DFT results

BrMo2S7Zr2 in Pm, close pair by PBE+D3(BJ) -> minimum distance between the two bromine atoms 3.336 angstrom